crystal	symmetry	method	unscreened plasma energy of the conduction electrons [eV]	lowest principal unscreened plasma frequency [eV]	lowest plasmon frequency [eV]	localised surface plasmon Q factor (−ε1/ε2) for 633 nm light	solar absorptance αs (opaque) [%]	daylight transmittance of a 10 nm film [%]
monoclinic BaPd3Zn9	C2/m	r2SCAN meta-GGA	4.44	4.24	10.88	0.79	29	30